Relaxed structures from a DFT study of interstitial B at the coincidence interface of RhAl(110) with O-terminated α-quartz SiO2(0001)

They can include metastable forms and reference structures, such as a clean host or a free molecule. Learned potentials proposed many of the starting structures, and made any amorphous part.

A periodic cell (Al61BO72Rh61Si30), relaxed in r2SCAN with the first 38 atoms held:
225
Lattice="0 8.4245 0 -14.8926 0 0 0.5693 0.2004 23.4122" pbc="T T T"
Al -10.177 3.389 0.026
Al -4.3 7.672 0.021
Rh -2.67 1.131 0.125
Al -13.15 7.569 0.123
Rh -14.691 1.071 0.217
Rh -8.863 1.084 0.192
Rh -11.723 1.167 0.22
Rh -5.828 1.233 0.186
Rh -11.788 5.259 0.218
Rh -14.634 5.407 0.199
Rh -8.808 5.444 0.193
Rh -5.75 5.397 0.224
Rh -2.781 5.425 0.198
Si -7.641 7.001 20.704
Si -2.621 7.114 20.727
Si -10.2 2.523 20.787
Si -0.187 2.791 20.788
Si -5.125 2.963 20.756
Si -12.622 6.789 20.821
O -1.437 8.027 21.31
O -3.936 3.695 21.536
O -11.61 2.44 21.59
O -14.025 6.661 21.62
O -8.972 6.839 21.62
O -6.437 7.47 21.654
O -1.427 2.673 21.831
O -6.325 2.757 21.832
O -9.073 2.814 21.922
O -14.063 3.468 21.922
O -3.625 6.866 21.979
O -11.574 7.216 22.04
Al -0.347 7.653 22.608
Al -12.498 3.417 22.828
Al -9.851 7.687 22.899
Al -3.614 3.521 23.243
Al -6.742 3.625 23.315
Al -0.682 3.595 23.274
Al -6.664 7.776 23.361
Al -7.283 1.245 2.132
Al -1.287 1.224 2.143
Al -4.258 1.254 2.08
Rh -2.77 3.324 2.104
Rh -14.692 3.351 2.127
Rh -5.762 3.357 2.148
Al -7.259 5.469 2.124
Al -4.265 5.451 2.147
Al -1.295 5.454 2.113
Al -13.207 1.245 2.172
Al -10.232 1.236 2.174
Rh -11.713 3.333 2.184
Rh -8.725 3.361 2.154
Al -13.201 5.435 2.193
Al -10.239 5.463 2.165
Rh -14.705 7.526 2.187
Rh -11.689 7.553 2.183
Rh -8.739 7.568 2.18
Rh -5.761 7.581 2.15
Rh -2.79 7.582 2.158
Rh -5.762 1.239 4.237
Rh -2.783 1.251 4.242
Al -13.205 3.338 4.221
Al -10.234 3.347 4.225
Al -7.243 3.348 4.214
Al -4.271 3.336 4.183
Al -1.284 3.338 4.178
Rh -2.779 5.437 4.227
Rh -5.766 5.464 4.245
Al -1.296 7.549 4.213
Al -13.205 7.552 4.215
Al -10.217 7.558 4.245
Al -7.263 7.564 4.207
Al -4.264 7.564 4.196
Rh -14.693 1.231 4.254
Rh -11.715 1.24 4.287
Rh -8.742 1.261 4.273
Rh -14.697 5.445 4.269
Rh -11.714 5.455 4.283
Rh -8.739 5.453 4.265
Al -4.285 1.229 6.348
Rh -14.694 3.332 6.311
Rh -11.716 3.348 6.344
Rh -5.768 3.335 6.303
Rh -2.785 3.335 6.287
Rh -8.745 3.352 6.339
Al -4.273 5.437 6.324
Al -1.284 5.442 6.344
Rh -2.78 7.545 6.287
Rh -14.69 7.552 6.325
Rh -11.722 7.556 6.344
Rh -8.743 7.561 6.332
Rh -5.776 7.551 6.308
Al -13.203 1.229 6.383
Al -10.229 1.241 6.398
Al -7.248 1.236 6.37
Al -1.294 1.223 6.353
Al -13.206 5.446 6.388
Al -10.23 5.446 6.39
Al -7.268 5.445 6.352
Rh -2.791 5.434 8.342
Rh -11.717 1.244 8.444
Rh -8.74 1.232 8.438
Rh -5.77 1.191 8.429
Rh -2.79 1.204 8.381
Rh 0.206 1.209 8.434
Al -13.218 3.338 8.439
Al -7.25 3.32 8.433
Al -4.296 3.307 8.395
Al -1.297 3.309 8.376
Rh -5.784 5.422 8.383
Rh 0.194 5.442 8.414
Rh -8.732 5.456 8.44
Al -4.284 7.531 8.367
Al -10.244 7.554 8.445
Al -7.271 7.557 8.447
Al -1.266 7.553 8.445
Al -10.225 3.339 8.491
Rh -11.716 5.43 8.461
Al -13.218 7.539 8.471
Rh -2.825 3.365 10.346
Rh 0.102 3.361 10.344
Rh -11.773 3.241 10.415
Rh -8.689 3.263 10.397
Rh -5.697 3.26 10.443
Rh -2.781 7.421 10.374
Rh -11.75 7.517 10.391
Rh -8.759 7.502 10.395
Al -4.27 5.412 10.503
Rh 0.172 7.393 10.486
Rh -5.705 7.508 10.462
Al -7.254 5.509 10.64
Al -4.123 1.116 10.725
Al -13.318 1.197 10.744
Rh -1.343 1.197 10.697
Al -10.247 1.269 10.69
Al -10.182 5.423 10.744
Al -1.369 5.343 10.84
Al -13.217 5.396 10.77
Al -7.131 1.168 10.961
O -9.838 0.282 12.128
O -12.639 4.481 12.21
O -7.273 4.477 12.153
B -5.38 6.933 12.409
O -13.406 1.47 12.472
Al -3.997 3.176 12.527
O -10.358 5.645 12.486
Al -1.675 7.484 12.544
O -3.989 1.375 12.621
O -7.555 1.381 12.679
O -1.484 5.648 12.708
O -5.117 5.636 12.924
O -0.101 7.88 13.097
Si -8.774 0.554 13.338
Si -11.472 4.826 13.307
Si -6.37 4.709 13.452
O -5.42 7.808 13.472
Si -13.935 0.54 13.654
O -2.797 3.558 13.681
Si -4.239 0.373 13.846
O -5.46 3.392 13.935
O -10.75 3.514 13.935
Si -1.68 4.636 13.976
O -8.207 7.586 13.956
O -2.827 7.905 14.108
O -12.69 8.165 14.327
O -0.3 3.93 14.418
O -9.555 1.28 14.56
O -12.174 5.591 14.552
O -7.146 5.31 14.715
O 0.195 1.362 14.829
O -4.596 1.217 15.147
Si -10.294 2.578 15.158
O -2.178 5.581 15.197
Si -7.838 6.703 15.24
Si -12.654 6.907 15.333
Si -5.27 2.653 15.444
Si -0.214 2.742 15.525
Si -2.699 7.028 15.583
O -11.612 2.22 16.028
O -6.736 2.5 16.03
O -14.131 6.718 15.986
O -9.183 6.363 16.054
O -4.184 7.017 16.146
O -1.674 2.591 16.207
O -9.243 3.278 16.185
O -6.781 7.436 16.228
O -4.238 3.421 16.4
O -1.631 7.725 16.541
O -14.022 3.14 16.647
O -11.647 7.203 16.555
Si -7.901 3.029 17.036
Si -5.45 7.313 17.132
Si -12.536 2.846 17.192
Si -2.861 3.036 17.203
Si -10.174 7.006 17.155
Si -0.201 7.242 17.166
O -9.646 8.455 17.611
O -7.433 4.426 17.672
O -11.945 4.238 17.755
O -5.199 0.281 17.903
O 0.384 8.533 17.926
O -2.453 4.378 17.989
O -3.1 1.808 18.215
O -8.065 1.964 18.232
O -0.415 6.038 18.214
O -5.528 6.101 18.18
O -12.579 1.806 18.428
O -10.22 6.054 18.464
Si -8.843 0.692 18.84
Si -6.458 4.961 18.845
Si -4.074 0.76 18.974
Si -11.134 4.847 19.011
Si -1.348 4.979 18.994
Si -13.563 0.717 19.081
O -5.544 3.768 19.41
O -3.276 7.866 19.447
O -0.417 3.779 19.546
O -7.825 8.052 19.478
O -10.217 3.728 19.703
O -12.673 7.968 19.731
O -9.872 1.152 20.003
O -7.335 5.555 20.047
O -12.179 5.412 20.123
O 0.431 1.419 20.227
O -2.083 5.679 20.227
O -4.723 1.471 20.25

A slab (Al61O72Rh61Si30, net moment 1.9 μB), relaxed in r2SCAN with the first 38 atoms held:
224
Lattice="0 8.4245 0 -14.8926 0 0 0 0 36.87" pbc="T T F"
Si -5.125 2.963 15.341
Si -7.641 7.001 15.289
Si -2.621 7.114 15.312
Si -10.2 2.523 15.372
Si -0.187 2.791 15.373
Si -12.622 6.789 15.406
O -1.437 8.027 15.895
O -3.936 3.695 16.121
O -11.61 2.44 16.175
O -14.025 6.661 16.205
O -8.972 6.839 16.205
O -6.437 7.47 16.239
O -1.427 2.673 16.416
O -6.325 2.757 16.416
O -9.073 2.814 16.507
O -14.063 3.468 16.507
O -3.625 6.866 16.564
O -11.574 7.216 16.624
Al -0.347 7.653 17.193
Al -12.498 3.417 17.413
Al -9.851 7.687 17.483
Al -3.614 3.521 17.828
Al -6.742 3.625 17.899
Al -0.682 3.595 17.859
Al -6.664 7.776 17.946
Al -9.608 3.59 18.023
Al -3.731 7.873 18.018
Rh -2.101 1.332 18.122
Al -12.581 7.77 18.12
Rh -14.122 1.272 18.214
Rh -8.294 1.284 18.189
Rh -11.154 1.368 18.217
Rh -5.258 1.433 18.183
Rh -11.219 5.459 18.215
Rh -14.065 5.607 18.196
Rh -8.239 5.644 18.19
Rh -5.18 5.597 18.221
Rh -2.212 5.625 18.195
O -2.751 1.038 6.499
O -8.44 1.499 6.645
O -6.136 5.407 6.628
O -11.153 5.582 6.607
O -4.104 1.056 6.682
O -13.624 1.513 6.816
O -1.945 4.701 6.778
O -10.153 6.41 7.567
O -5.233 6.353 7.574
O -12.614 2.353 7.75
O -7.538 2.224 7.769
Si -8.527 0.997 8.18
Si -3.43 1.279 8.244
Si -6.11 5.149 8.223
Si -11.075 5.219 8.18
Si -2.045 4.264 8.331
Si -13.467 1.124 8.382
O -2.78 2.787 8.406
O -10.401 3.881 8.716
O -7.963 8.016 8.658
O -12.765 8.184 8.82
O -2.748 8.321 8.807
O -5.372 3.909 8.883
O -9.789 1.351 9.119
O -0.625 3.973 9.095
O -2.642 5.585 9.11
O -4.756 1.387 9.22
O -7.346 5.526 9.182
O -12.264 5.624 9.189
O -14.658 1.446 9.415
Si -10.3 2.715 9.815
Si -7.878 6.906 9.822
Si -2.874 7.041 9.807
Si -12.751 6.986 9.907
Si -5.294 2.706 9.957
Si -0.334 2.789 10.14
O -11.739 2.402 10.496
O -9.327 6.581 10.476
O -14.213 6.782 10.521
O -4.344 6.966 10.496
O -6.757 2.419 10.594
O -1.681 2.394 10.93
O -9.271 3.175 10.969
O -1.808 7.322 11.013
O -6.887 7.451 10.974
O -4.261 3.161 11.122
O -11.749 7.338 11.129
O -14.118 3.274 11.21
Si -5.421 7.315 11.644
Si -12.656 2.884 11.743
Si -7.829 2.985 11.665
Si -10.259 7.104 11.69
Si -0.36 7.159 11.69
Si -2.863 2.931 11.886
O -9.689 0.086 12.223
O -7.355 4.411 12.238
O -5.077 0.289 12.391
O -12.023 4.199 12.415
O -14.749 0.049 12.514
O -2.446 4.347 12.542
O -12.724 1.697 12.84
O -0.383 5.97 12.782
O -5.463 6.132 12.751
O -7.978 1.952 12.901
O -10.267 6.045 12.926
O -3.006 1.811 13.031
Si -8.834 0.704 13.44
Si -6.4 4.995 13.406
Si -13.698 0.651 13.589
Si -4.081 0.746 13.585
Si -11.129 4.848 13.581
Si -1.36 4.96 13.559
O -5.506 3.806 14.016
O -0.426 3.776 14.144
O -3.324 7.839 14.069
O -7.843 8.046 14.074
O -10.204 3.737 14.289
O -12.767 7.931 14.273
O -9.879 1.15 14.602
O -7.311 5.573 14.606
O -12.121 5.423 14.739
O -14.468 1.421 14.796
O -4.812 1.446 14.835
O -2.077 5.683 14.8
Al -0.716 1.443 20.143
Al -6.706 1.46 20.131
Al -3.684 1.47 20.079
Rh -2.197 3.542 20.118
Rh -14.125 3.568 20.136
Al -6.683 5.682 20.122
Al -3.689 5.668 20.148
Al -0.726 5.674 20.113
Al -9.66 1.45 20.17
Al -12.638 1.463 20.168
Rh -11.142 3.546 20.187
Rh -8.149 3.575 20.154
Rh -5.183 3.57 20.156
Al -12.632 5.651 20.191
Al -9.665 5.678 20.16
Rh -14.134 7.744 20.193
Rh -11.119 7.768 20.185
Rh -8.162 7.779 20.181
Rh -5.185 7.797 20.158
Rh -2.218 7.8 20.171
Al -12.638 3.562 22.229
Al -9.656 3.569 22.224
Al -6.661 3.572 22.221
Al -3.692 3.566 22.205
Al -0.709 3.566 22.199
Rh -2.204 5.667 22.248
Al -12.633 7.777 22.223
Al -9.637 7.781 22.244
Al -6.683 7.788 22.218
Al -3.686 7.792 22.211
Al -0.726 7.778 22.232
Rh -14.122 1.457 22.263
Rh -11.144 1.462 22.288
Rh -8.163 1.482 22.269
Rh -5.179 1.467 22.25
Rh -2.208 1.48 22.261
Rh -14.129 5.674 22.276
Rh -11.139 5.678 22.278
Rh -8.157 5.673 22.269
Rh -5.185 5.689 22.255
Rh -14.121 3.576 24.341
Rh -11.136 3.581 24.349
Rh -8.16 3.577 24.348
Rh -5.187 3.581 24.334
Rh -2.207 3.582 24.338
Al -3.696 5.682 24.341
Rh -14.121 7.788 24.349
Rh -11.136 7.788 24.349
Rh -8.158 7.796 24.349
Rh -5.188 7.79 24.335
Rh -2.209 7.787 24.337
Al -12.644 1.469 24.378
Al -9.653 1.473 24.367
Al -6.664 1.473 24.352
Al -3.686 1.473 24.362
Al -0.72 1.471 24.359
Al -12.631 5.681 24.356
Al -9.641 5.682 24.361
Al -6.677 5.684 24.353
Al -0.72 5.68 24.364
Rh -14.133 1.474 26.447
Rh -11.139 1.473 26.427
Rh -8.158 1.473 26.416
Rh -5.184 1.474 26.417
Rh -2.195 1.469 26.441
Al -3.716 3.573 26.45
Rh -14.1 5.683 26.413
Rh -11.128 5.686 26.42
Rh -8.159 5.687 26.421
Rh -5.193 5.684 26.41
Rh -2.227 5.686 26.407
Al -12.607 3.573 26.459
Al -9.645 3.578 26.485
Al -6.676 3.579 26.478
Al -0.719 3.565 26.474
Al -12.607 7.795 26.461
Al -9.646 7.792 26.485
Al -6.675 7.792 26.481
Al -3.72 7.795 26.451
Al -0.717 7.803 26.476
Rh -11.138 3.56 28.478
Rh -8.159 3.577 28.476
Rh -5.185 3.562 28.47
Rh -14.097 3.675 28.475
Rh -2.232 3.677 28.472
Rh -14.097 7.692 28.476
Rh -2.232 7.69 28.472
Rh -11.138 7.806 28.479
Rh -8.16 7.791 28.477
Rh -5.186 7.808 28.471
Al -12.75 1.472 28.632
Al -9.642 1.472 28.623
Al -6.675 1.473 28.622
Al -3.577 1.472 28.628
Al -9.652 5.684 28.63
Al -6.668 5.684 28.627
Al -3.757 5.685 28.647
Al -0.718 5.683 28.557
Al -12.571 5.682 28.651
Rh -0.723 1.471 28.9
Al -0.719 3.316 30.333
Al -0.72 8.051 30.333

A slab (Al61BO72Rh61Si30, net moment 0.1 μB), relaxed in r2SCAN with the first 38 atoms held:
225
Lattice="0 8.4245 0 -14.8926 0 0 0 0 36.87" pbc="T T F"
Si -5.125 2.963 15.341
Si -7.641 7.001 15.289
Si -2.621 7.114 15.312
Si -10.2 2.523 15.372
Si -0.187 2.791 15.373
Si -12.622 6.789 15.406
O -1.437 8.027 15.895
O -3.936 3.695 16.121
O -11.61 2.44 16.175
O -14.025 6.661 16.205
O -8.972 6.839 16.205
O -6.437 7.47 16.239
O -1.427 2.673 16.416
O -6.325 2.757 16.416
O -9.073 2.814 16.507
O -14.063 3.468 16.507
O -3.625 6.866 16.564
O -11.574 7.216 16.624
Al -0.347 7.653 17.193
Al -12.498 3.417 17.413
Al -9.851 7.687 17.483
Al -3.614 3.521 17.828
Al -6.742 3.625 17.899
Al -0.682 3.595 17.859
Al -6.664 7.776 17.946
Al -9.608 3.59 18.023
Al -3.731 7.873 18.018
Rh -2.101 1.332 18.122
Al -12.581 7.77 18.12
Rh -14.122 1.272 18.214
Rh -8.294 1.284 18.189
Rh -11.154 1.368 18.217
Rh -5.258 1.433 18.183
Rh -11.219 5.459 18.215
Rh -14.065 5.607 18.196
Rh -8.239 5.644 18.19
Rh -5.18 5.597 18.221
Rh -2.212 5.625 18.195
O -2.749 1.035 6.498
O -8.439 1.5 6.645
O -6.136 5.408 6.628
O -11.153 5.582 6.606
O -4.102 1.058 6.682
O -13.623 1.513 6.815
O -1.944 4.702 6.778
O -10.153 6.41 7.567
O -5.233 6.353 7.575
O -12.613 2.353 7.749
O -7.537 2.224 7.77
Si -8.527 0.997 8.18
Si -3.43 1.279 8.244
Si -6.109 5.149 8.223
Si -11.075 5.219 8.18
Si -2.045 4.264 8.331
Si -13.467 1.124 8.382
O -2.779 2.787 8.406
O -10.401 3.881 8.716
O -7.963 8.016 8.657
O -12.765 8.185 8.82
O -2.748 8.322 8.807
O -5.372 3.909 8.883
O -9.788 1.351 9.118
O -0.624 3.973 9.095
O -2.641 5.586 9.11
O -4.756 1.387 9.22
O -7.346 5.526 9.182
O -12.264 5.624 9.189
O -14.658 1.446 9.415
Si -10.3 2.715 9.815
Si -7.878 6.906 9.821
Si -2.874 7.042 9.807
Si -12.751 6.986 9.907
Si -5.294 2.706 9.957
Si -0.334 2.789 10.14
O -11.738 2.402 10.496
O -9.327 6.581 10.476
O -14.213 6.782 10.521
O -4.344 6.966 10.496
O -6.757 2.419 10.594
O -1.681 2.393 10.929
O -9.271 3.175 10.969
O -1.808 7.322 11.013
O -6.887 7.451 10.973
O -4.26 3.161 11.122
O -11.749 7.338 11.129
O -14.118 3.273 11.21
Si -5.421 7.315 11.644
Si -12.656 2.884 11.743
Si -7.829 2.985 11.664
Si -10.259 7.104 11.69
Si -0.36 7.159 11.69
Si -2.863 2.931 11.886
O -9.689 0.086 12.223
O -7.355 4.411 12.238
O -5.077 0.289 12.391
O -12.023 4.199 12.415
O -14.748 0.049 12.514
O -2.445 4.347 12.542
O -12.723 1.697 12.84
O -0.383 5.97 12.782
O -5.463 6.132 12.751
O -7.978 1.952 12.901
O -10.267 6.045 12.926
O -3.006 1.811 13.031
Si -8.834 0.704 13.44
Si -6.4 4.995 13.406
Si -13.698 0.651 13.589
Si -4.081 0.746 13.584
Si -11.129 4.848 13.581
Si -1.36 4.96 13.558
O -5.506 3.807 14.017
O -0.426 3.776 14.144
O -3.325 7.839 14.069
O -7.843 8.046 14.074
O -10.203 3.737 14.289
O -12.768 7.931 14.273
O -9.878 1.15 14.603
O -7.311 5.573 14.606
O -12.121 5.423 14.739
O -14.468 1.421 14.796
O -4.812 1.446 14.835
O -2.077 5.683 14.799
Al -0.72 1.444 20.142
Al -6.705 1.461 20.132
Al -3.685 1.472 20.081
Rh -2.201 3.543 20.124
Rh -14.128 3.568 20.134
Al -6.681 5.681 20.123
Al -0.73 5.673 20.113
Al -9.659 1.45 20.168
Al -12.638 1.463 20.164
Rh -11.142 3.545 20.184
Rh -8.148 3.575 20.156
Rh -5.184 3.57 20.164
Al -12.633 5.65 20.187
Al -9.666 5.676 20.158
Al -3.691 5.667 20.151
Rh -14.137 7.743 20.188
Rh -11.118 7.767 20.179
Rh -8.16 7.779 20.18
Rh -5.184 7.798 20.164
Rh -2.222 7.8 20.175
Al -12.638 3.562 22.223
Al -9.661 3.568 22.222
Al -6.66 3.572 22.228
Al -3.695 3.567 22.216
Al -0.712 3.566 22.199
Al -12.632 7.776 22.211
Al -9.642 7.781 22.235
Al -6.685 7.788 22.215
Al -3.688 7.792 22.215
Al -0.726 7.777 22.224
Rh -14.123 1.458 22.254
Rh -11.144 1.46 22.283
Rh -8.164 1.482 22.269
Rh -5.18 1.469 22.265
Rh -2.211 1.483 22.272
Rh -14.131 5.671 22.268
Rh -11.14 5.676 22.274
Rh -8.158 5.672 22.268
Rh -5.185 5.69 22.269
Rh -2.208 5.665 22.259
Al -0.713 1.471 24.348
Rh -14.123 3.575 24.334
Rh -8.168 3.576 24.345
Al -12.632 5.678 24.349
Rh -14.116 7.785 24.323
Rh -11.139 7.785 24.345
Rh -8.17 7.796 24.335
Rh -5.192 7.795 24.347
Rh -2.208 7.787 24.34
Al -12.637 1.469 24.364
Al -9.661 1.473 24.366
Al -6.671 1.476 24.355
Al -3.69 1.477 24.378
Rh -11.143 3.578 24.351
Rh -5.183 3.579 24.367
Rh -2.207 3.585 24.368
Al -9.651 5.679 24.357
Al -6.684 5.681 24.352
Al -3.696 5.681 24.357
Al -0.714 5.679 24.358
Rh -14.12 1.456 26.41
Rh -11.145 1.47 26.429
Rh -8.169 1.472 26.42
Rh -14.105 5.695 26.398
Rh -11.14 5.681 26.419
Rh -8.172 5.684 26.416
Rh -5.203 5.694 26.441
Rh -2.205 5.712 26.448
Al -6.732 7.791 26.44
Al -3.706 7.8 26.424
Rh -5.196 1.466 26.466
Rh -2.178 1.452 26.454
Al -12.633 3.574 26.472
Al -9.66 3.576 26.487
Al -6.71 3.578 26.474
Al -3.693 3.575 26.487
Al -0.686 3.562 26.485
Al -12.61 7.793 26.454
Al -9.659 7.789 26.483
Al -0.68 7.807 26.45
Al -3.595 1.497 28.542
Rh -11.151 3.555 28.477
Rh -8.169 3.575 28.488
Rh -14.096 3.677 28.463
Rh -2.217 3.67 28.547
Al -3.741 5.662 28.53
Rh -14.113 7.683 28.474
Rh -11.147 7.797 28.473
Rh -8.157 7.79 28.482
Rh -5.182 7.798 28.532
Al -12.761 1.474 28.64
Al -9.662 1.472 28.637
Rh -5.209 3.567 28.551
Al -12.587 5.673 28.649
Al -9.67 5.675 28.634
Al -0.666 5.657 28.621
Rh -2.259 7.738 28.592
Al -6.721 1.479 28.674
Al -6.723 5.674 28.657
Rh -0.613 1.527 28.856
B -3.776 7.743 29.805
Al -3.71 3.588 30.393
Al -0.556 8.248 30.415

A slab (Al61BO72Rh61Si30, net moment 0.1 μB), relaxed in r2SCAN with the first 38 atoms held:
225
Lattice="0 8.4245 0 -14.8926 0 0 0 0 36.87" pbc="T T F"
Si -5.125 2.963 15.341
Si -7.641 7.001 15.289
Si -2.621 7.114 15.312
Si -10.2 2.523 15.372
Si -0.187 2.791 15.373
Si -12.622 6.789 15.406
O -1.437 8.027 15.895
O -3.936 3.695 16.121
O -11.61 2.44 16.175
O -14.025 6.661 16.205
O -8.972 6.839 16.205
O -6.437 7.47 16.239
O -1.427 2.673 16.416
O -6.325 2.757 16.416
O -9.073 2.814 16.507
O -14.063 3.468 16.507
O -3.625 6.866 16.564
O -11.574 7.216 16.624
Al -0.347 7.653 17.193
Al -12.498 3.417 17.413
Al -9.851 7.687 17.483
Al -3.614 3.521 17.828
Al -6.742 3.625 17.899
Al -0.682 3.595 17.859
Al -6.664 7.776 17.946
Al -9.608 3.59 18.023
Al -3.731 7.873 18.018
Rh -2.101 1.332 18.122
Al -12.581 7.77 18.12
Rh -14.122 1.272 18.214
Rh -8.294 1.284 18.189
Rh -11.154 1.368 18.217
Rh -5.258 1.433 18.183
Rh -11.219 5.459 18.215
Rh -14.065 5.607 18.196
Rh -8.239 5.644 18.19
Rh -5.18 5.597 18.221
Rh -2.212 5.625 18.195
O -2.748 1.037 6.499
O -8.439 1.5 6.645
O -6.137 5.407 6.628
O -11.154 5.581 6.606
O -4.101 1.055 6.682
O -13.623 1.513 6.815
O -1.945 4.703 6.779
O -10.154 6.41 7.566
O -5.234 6.353 7.574
O -12.614 2.353 7.749
O -7.538 2.225 7.77
Si -8.527 0.997 8.18
Si -3.429 1.279 8.244
Si -6.11 5.149 8.223
Si -11.075 5.219 8.18
Si -2.045 4.264 8.332
Si -13.467 1.124 8.382
O -2.78 2.787 8.406
O -10.401 3.881 8.716
O -7.963 8.016 8.658
O -12.765 8.185 8.82
O -2.747 8.322 8.808
O -5.371 3.91 8.884
O -9.789 1.352 9.118
O -0.624 3.973 9.095
O -2.642 5.586 9.11
O -4.756 1.388 9.219
O -7.347 5.526 9.182
O -12.265 5.624 9.189
O -14.658 1.446 9.415
Si -10.301 2.715 9.815
Si -7.878 6.906 9.822
Si -2.874 7.041 9.807
Si -12.751 6.986 9.907
Si -5.294 2.707 9.957
Si -0.334 2.789 10.14
O -11.739 2.402 10.496
O -9.327 6.582 10.476
O -14.214 6.783 10.521
O -4.344 6.966 10.496
O -6.757 2.419 10.594
O -1.681 2.393 10.929
O -9.271 3.176 10.969
O -1.808 7.322 11.014
O -6.887 7.451 10.974
O -4.261 3.161 11.122
O -11.75 7.338 11.13
O -14.118 3.273 11.21
Si -5.421 7.315 11.645
Si -12.656 2.884 11.743
Si -7.829 2.985 11.664
Si -10.259 7.104 11.69
Si -0.36 7.159 11.691
Si -2.863 2.931 11.886
O -9.689 0.086 12.223
O -7.354 4.411 12.238
O -5.077 0.289 12.391
O -12.023 4.199 12.416
O -14.748 0.049 12.515
O -2.445 4.347 12.542
O -12.723 1.697 12.84
O -0.383 5.97 12.783
O -5.463 6.132 12.752
O -7.978 1.952 12.9
O -10.267 6.045 12.926
O -3.006 1.811 13.031
Si -8.834 0.704 13.44
Si -6.4 4.995 13.406
Si -13.698 0.651 13.589
Si -4.081 0.746 13.585
Si -11.129 4.848 13.581
Si -1.36 4.96 13.559
O -5.506 3.806 14.016
O -0.426 3.776 14.144
O -3.324 7.839 14.069
O -7.843 8.046 14.074
O -10.204 3.737 14.289
O -12.767 7.931 14.273
O -9.878 1.15 14.602
O -7.311 5.573 14.606
O -12.121 5.423 14.739
O -14.468 1.421 14.797
O -4.811 1.446 14.835
O -2.077 5.683 14.8
Al -0.718 1.441 20.142
Al -6.708 1.459 20.129
Al -3.684 1.469 20.079
Rh -2.197 3.541 20.118
Rh -14.127 3.569 20.136
Al -6.683 5.682 20.122
Al -3.689 5.667 20.149
Al -0.728 5.673 20.114
Al -9.66 1.449 20.168
Al -12.639 1.462 20.166
Rh -11.143 3.545 20.185
Rh -8.15 3.575 20.155
Rh -5.184 3.569 20.154
Al -12.633 5.651 20.19
Al -9.667 5.678 20.159
Rh -14.135 7.742 20.194
Rh -11.121 7.768 20.187
Rh -8.163 7.779 20.184
Rh -5.185 7.796 20.161
Rh -2.22 7.799 20.174
Rh -5.183 1.465 22.25
Al -12.637 3.562 22.225
Al -9.662 3.571 22.223
Al -6.66 3.573 22.221
Al -3.697 3.566 22.202
Al -0.712 3.565 22.197
Al -12.636 7.777 22.225
Al -9.641 7.781 22.246
Al -6.682 7.787 22.219
Al -3.686 7.789 22.216
Al -0.728 7.777 22.235
Rh -14.124 1.455 22.258
Rh -11.144 1.462 22.287
Rh -8.166 1.482 22.268
Rh -2.21 1.477 22.263
Rh -14.129 5.674 22.282
Rh -11.142 5.679 22.279
Rh -8.159 5.673 22.267
Rh -5.183 5.69 22.259
Rh -2.206 5.666 22.253
Al -6.671 1.474 24.346
Rh -14.121 3.565 24.333
Rh -8.165 3.58 24.34
Rh -5.186 3.579 24.336
Rh -2.214 3.577 24.334
Al -6.674 5.684 24.349
Rh -8.159 7.796 24.346
Al -12.634 1.469 24.367
Al -9.656 1.476 24.366
Al -3.7 1.471 24.35
Al -0.72 1.465 24.352
Rh -11.144 3.586 24.351
Al -12.637 5.682 24.364
Al -9.646 5.684 24.355
Al -3.696 5.679 24.352
Al -0.718 5.678 24.359
Rh -14.123 7.795 24.36
Rh -11.144 7.79 24.362
Rh -5.184 7.791 24.351
Rh -2.209 7.783 24.356
Rh -14.128 1.476 26.434
Rh -11.138 1.511 26.43
Rh -8.161 1.479 26.416
Rh -5.193 1.501 26.42
Rh -2.209 1.488 26.421
Al -0.722 3.573 26.433
Rh -14.119 5.659 26.426
Rh -11.132 5.67 26.428
Rh -8.163 5.69 26.415
Rh -5.192 5.653 26.417
Rh -2.202 5.651 26.433
Al -12.64 3.573 26.482
Al -9.64 3.583 26.481
Al -6.707 3.58 26.464
Al -3.701 3.572 26.482
Al -12.631 7.802 26.488
Al -9.643 7.803 26.468
Al -6.675 7.793 26.474
Al -3.703 7.786 26.471
Al -0.71 7.779 26.497
Rh -14.162 3.47 28.519
Rh -2.213 3.547 28.543
Rh -8.177 3.586 28.486
Rh -5.207 3.575 28.539
Rh -14.116 7.802 28.504
Rh -11.086 7.849 28.453
Rh -8.159 7.798 28.471
Rh -5.205 7.784 28.454
Rh -2.214 7.776 28.465
Al -3.712 1.383 28.562
Rh -11.234 3.575 28.581
Al -9.634 5.695 28.644
Al -3.715 5.748 28.561
Al -12.515 5.847 28.552
Al -12.641 1.419 28.655
Al -0.722 1.412 28.666
Al -9.631 1.494 28.655
Al -6.688 1.46 28.653
Al -6.694 5.7 28.654
Al -0.741 5.676 28.666
B -12.733 4.025 29.881
Al -3.722 3.561 30.37
Rh -13.908 5.459 30.412
